First-principles data

1. N on O's site near the interface of amorphous HfO2 on amorphous InGa3Zn2O8, 5.5 Å into the amorphous HfO2 from interface 1, at a site bonded to 4 Hf, Fermi level at the VBM of amorphous InGa3Zn2O8, against N2 molecules and O2 molecules: HISS (remark: one site in one model; not checked against measurements) formation energy (q = 0) 5.34 eV, formation energy (q = -1) 8.48 eV
2. near-interface As vacancy at Al₂O₃ on As-terminated GaAs(001), 0.7 Å into the GaAs from interface 1, the upper As-terminated (001) face of GaAs against Al2O3, at a site bonded to 2 Al + 2 Ga, Fermi level at the VBM of GaAs, against grey As: DFT-HSE06 (remark: one site in one model; includes a wider rearrangement of the stack; the defect moves or rebonds away from this site; not checked against measurements) formation energy (q = -1) 3.33 eV
3. SiH3 adsorbed on Si-terminated Mo3Si(110) precovered with 8.9 Si per nm², 1.35 nm² cell: RPBE//rev-vdW-DF2 (remark: the same calculation in rev-vdW-DF2 missed its lab check on clean surfaces) formation energy ΔE_f with respect to gaseous SiH₄ and H₂ -0.42 eV, ΔΔE_ads vs. clean surface (positive = weaker binding) 0.26 eV
4. CHC adsorbate on the IrAl(110) slab with mixed Al–Ir termination and a pre-existing Al adlayer of 15.6 atoms/nm², surface cell area 1.02 nm²: optB88-vdW//rev-vdW-DF2 (remark: the same calculation in rev-vdW-DF2 missed its lab check on clean surfaces) formation energy ΔE_f with respect to gaseous CH₄ and H₂ 3.34 eV, ΔΔE_ads vs. clean surface (positive = weaker binding) 0.39 eV
5. an O vacancy near the interface of HfO2 on Ge(001), 1.1 Å into the amorphous HfO2 from interface 2, the lower (001) face of Ge against HfO2, at a site bonded to 1 Ge + 1 Hf, Fermi level at the VBM of Ge, against O2 molecules: DFT-r2SCAN (remark: one site in one model; includes a wider rearrangement of the stack; a nearby site is lower; a lower state of another sort isn't counted; not converged with the cell's size; not checked against measurements) formation energy (q = 0) 3.13 eV
6. Mo(CH3C(CH2)(CH3)N)((CH3)3CN)(N(CH3)2)2 adsorbed on Si-terminated Mo5Si3(110): RPBE//rev-vdW-DF2 (remark: the same calculation in rev-vdW-DF2 missed its lab check) E_form using solid Mo and CH₄, NH₃ and H₂ gases as references 14.84 eV
7. cyclo[CH2CH2CHCHCH] adsorbed on Al-terminated D023-ZrAl3(110): r²SCAN+rVV10//rev-vdW-DF2 (remark: the same calculation in rev-vdW-DF2 missed its lab check) formation energy ΔE_f with respect to gaseous CH₄ and H₂ 4.88 eV
8. interstitial O near the a-Al₂O₃/a-SiO₂ interface, 5.6 Å into the amorphous SiO2 from interface 1, bonded to 1 O + 1 Si at charge +1, bonded to 2 Si at charge -2, Fermi level at the VBM of amorphous Al2O3, against O2 molecules: DFT-r2SCAN (remark: one site in one model; not converged with the cell's size; not checked against measurements) formation energy (q = 0) 0.37 eV, formation energy (q = -1) 3.12 eV
9. interstitial C close to the interface of a nitrided SiO₂ layer on 4H-SiC(112̄0), 0.9 Å into the 4H-SiC from interface 2, bonded to 1 C + 2 Si at charge +2, bonded to 4 Si at charge -2, Fermi level at the VBM of 4H-SiC, against graphite: HISS (remark: one site in one model; the defect moves or rebonds away from this site; not converged with the cell's size; not checked against measurements) formation energy (q = -1) 7.81 eV, formation energy (q = -2) 10.19 eV
10. interstitial O near the interface of SiO2 on Si0.75Ge0.25(001) strained to Si, 1.8 Å into the Si0.75Ge0.25 from interface 1, bonded to 2 Si at charge 0, bonded to 2 Si at charge -2, Fermi level at the VBM of Si0.75Ge0.25, against O2 molecules: HISS (remark: one site in one model; its depth differs with its charge; not checked against measurements) formation energy (q = -2) 1.65 eV
11. an O vacancy near the interface of SiO2 on Si(001) (model 3), 1.8 Å into the amorphous SiO2 from interface 1, at a site bonded to 2 Si, Fermi level at the VBM of Si, against O2 molecules: DFT-r2SCAN (remark: one site in one model; not checked against measurements) formation energy (q = 0) 5.32 eV
12. near-interface V_P at the Al₂O₃/InP(001) interface, In-terminated, 2.0 Å into the InP from interface 1, the upper cation-terminated (001) face of InP against Al2O3, at a site bonded to 4 In, Fermi level at the VBM of InP, against black P: HISS (remark: one site in one model; includes a wider rearrangement of the stack; a charge may be bound only by the small cell; not checked against measurements) formation energy (q = 0) 2.15 eV
13. interstitial hydrogen near the interface between amorphous Al₂O₃ and monolayer MoS₂, 0.3 Å into the monolayer MoS2 from interface 2, bonded to 1 O at charge +1, bonded to 1 S at charge -1, Fermi level at the VBM of monolayer MoS2, against H2 molecules: r²SCAN+rVV10 (remark: one site in one model; includes a wider rearrangement of the stack; its depth differs with its charge; not checked against measurements) formation energy (q = +1) -3.32 eV
14. COOH on C₆H₆-precovered Mo(321) (1.2 C₆H₆/nm²), surface cell area 1.67 nm²: rev-vdW-DF2 (remark: this method missed its lab check on clean surfaces) formation energy (gas-phase references: H₂O, CH₄, H₂) 0.34 eV
15. F on O's site in amorphous In-Ga-Zn oxide (In:Ga:Zn = 1:3:2), at an O site originally bonded to Ga at 1.86 Å, Ga at 1.89 Å, In at 2.19 Å, Fermi level at the conduction band minimum, against ½F2 and ½O2: DFT-HSE06 (remark: a learned potential made the glass; not checked against measurements; one site in one model) defect formation energy, q = +1 -0.26 eV
16. atomic O adsorbed on Ru(10-15) precovered with 0.6 cymene per nm², 1.69 nm² cell, cymene: p-cymene: RPBE//rev-vdW-DF2 (remark: the same calculation in rev-vdW-DF2 missed its lab check on clean surfaces; the search may have missed a lower arrangement of the layer) formation energy ΔE_f with respect to gaseous H₂O and H₂ -0.54 eV
17. CH₃CO* on Si-precovered Ni-terminated δ-Ni₂Si(100) (cell axes ordered b < a < c, 15.3 Si per nm²), surface cell area 1.05 nm²: optB88-vdW//rev-vdW-DF2 (remark: the same calculation in rev-vdW-DF2 missed its lab check on clean surfaces; the surface itself rearranges) formation energy (gas-phase references: CH₄, H₂O, H₂) 1.09 eV, ΔΔE_ads vs. clean surface (positive = weaker binding) -0.50 eV
18. Ti(NH2)Cp2 adsorbed on N/Ti-terminated TiN(100): optB88-vdW//rev-vdW-DF2 (remark: the same calculation in rev-vdW-DF2 missed its lab check) E_form using solid Ti and CH₄, NH₃ and H₂ gases as references 7.65 eV
19. AlH(CH₃) adsorbed on an Al/Ni-terminated NiAl(110) slab already carrying 1.2 iPr-amd per nm², 1.64 nm² cell, iPr-amd: N,N'-diisopropylacetamidinate: rev-vdW-DF2 (remark: this method missed its lab check on clean surfaces) formation energy with respect to solid Al and gas-phase CH₄ -0.57 eV
20. interstitial oxygen in amorphous indium gallium zinc oxide (In:Ga:Zn = 2:1:1), at a site where it sits at charge 0 as a peroxide ion, one O bonded to In at 2.25 and 2.34 Å, the other O to In at 2.23, 2.29 and 2.30 Å, E_F at the CBM, referenced to ½O₂: DFT-r2SCAN (remark: a learned potential made the glass; not checked against measurements, and a related check on crystals missed; a single hole may be bound too weakly; one site in one model; includes a lasting rearrangement of the glass) defect formation energy, q = -1 0.22 eV
21. atomic H adsorbed on Al-terminated θ-CuAl2(001) precovered with 13.7 H per nm², surface cell area 1.83 nm²: RPBE//rev-vdW-DF2 (remark: the same calculation in rev-vdW-DF2 missed its lab check on clean surfaces; the surface itself rearranges; may include a further rebuilding of the surface) reaction energy of formation from gaseous H₂ 0.04 eV
22. atomic H adsorbed on Al/Rh-terminated RhAl(110) precovered with 4.0 Al(CH3) per nm², 1.01 nm² cell: rev-vdW-DF2 (remark: this method missed its lab check on clean surfaces) reaction energy of formation from gaseous H₂ -0.40 eV, ΔΔE_ads vs. clean surface (positive = weaker binding) 0.09 eV
23. H(ads) on tetragonal WSi₂(112) with Si termination and 12.1 O(ads) per nm² already present, surface cell area 1.24 nm²: optB88-vdW//rev-vdW-DF2 (remark: the same calculation in rev-vdW-DF2 missed its lab check on clean surfaces; the surface itself rearranges; the layer rearranges into a higher form than its reference, and a lower one may exist; may include a further rebuilding of the surface) reaction energy of formation from gaseous H₂ -0.02 eV, ΔΔE_ads vs. clean surface (positive = weaker binding) 0.56 eV
24. near-interface V_Si in the Hf₀.₅Zr₀.₅O₂/SiO₂/Si(001) gate stack, interface 1 (upper (001) face of Si, against SiO₂), 1.7 Å into the Si, site coordinated by 4 Si, E_F at VBM of Si, Si reference: HISS (remark: one site in one model; a nearby site is lower; a lower state of another sort isn't counted; includes a wider rearrangement of the stack; not converged with the cell's size; not checked against measurements) formation energy (q = -2) 6.45 eV
25. interstitial H in amorphous In-Sn-Zn oxide (In:Sn:Zn = 4:1:1), mean over sites, Fermi level at the conduction band minimum, against ½H2: DFT-r2SCAN (remark: a learned potential made the glass; not checked against measurements) defect formation energy, q = +1 -1.28 eV, defect formation energy ΔE_f(q = -1) with q = -1 limited to hydride geometries 1.69 eV
26. F on O's site in amorphous In-Ga-Zn oxide (In:Ga:Zn = 2:2:1), at an O site originally bonded to In at 2.05 Å, In at 2.13 Å, In at 2.16 Å, Fermi level at the conduction band minimum, against ½F2 and ½O2: DD-PBE0 (remark: a learned potential made the glass; not checked against measurements; one site in one model; includes a lasting rearrangement of the glass) defect formation energy, q = -1 -0.75 eV
27. substitutional fluorine impurity (F_O) in an amorphous oxide of In and Ga in the atomic ratio 1:2, E_F at CBM, vs. ½F₂ and ½O₂, original O-site coordination: 1 Ga (1.83 Å) + 2 In (2.06, 2.15 Å): DFT-r2SCAN (remark: a learned potential made the glass; not checked against measurements; one site in one model; it settled at another place or with other bonds; includes a lasting rearrangement of the glass) defect formation energy, q = +1 -0.94 eV
28. interstitial Li near the interface of HfO2/SiO2 on Si(001) (model 2), 2.3 Å into the amorphous SiO2 from interface 3, the second interface of SiO2 with HfO2, bonded to 2 O at charge +1, Fermi level at the VBM of Si, against bcc Li: DFT-HSE06 (remark: one site in one model; a hybrid's energy for a metal is a doubtful reference; not checked against measurements) formation energy (q = +1) -2.18 eV
29. interstitial H near the Ge(001)/GeO₂ interface, depth 0.3 Å in amorphous GeO₂ measured from interface 2, 1 O bonds in the +1 charge state, 1 Ge bonds in the -1 charge state, E_F at VBM(Ge), chemical potential from isolated H₂: DFT-HSE06 (remark: one site in one model; its rebonding leaves an atom further out short of a bond; not checked against measurements) formation energy (q = 0) 1.18 eV, formation energy (q = -1) 1.54 eV
30. interstitial O in amorphous InGaZnO4 (cooled at 3 K/ps), at a site where it rests at charge 0 as a peroxide ion, with O bonded to Ga at 2.01 Å, In at 2.19 Å, In at 2.30 Å, and O bonded to Zn at 1.96 Å, In at 2.42 Å, Fermi level at the conduction band minimum, against ½O2: HISS (remark: a learned potential made the glass; not checked against measurements, and a related check on crystals missed; a single hole may be bound too weakly; one site in one model) defect formation energy, q = -1 0.00 eV
31. SiCl₂I on a ScSi(010) surface terminated by both Sc and Si atoms (indexed with c < a < b): rev-vdW-DF2 (remark: this method missed its lab check) formation energy w.r.t. HCl(g) + SiH₄(g) + HI(g) + H₂(g) -4.93 eV
32. V_Ge near the interface of HfO₂ over SiO₂ on Si₀.₇₅Ge₀.₂₅(001) biaxially strained to Si, 7.3 Å into the Si0.75Ge0.25 from interface 4, the lower (001) face of Si0.75Ge0.25 against SiO2, at a site bonded to 1 Ge + 3 Si, Fermi level at the VBM of Si0.75Ge0.25, against Ge: DFT-HSE06 (remark: one site in one model; a nearby site is lower; a lower state of another sort isn't counted; not checked against measurements) formation energy (q = +2) 3.79 eV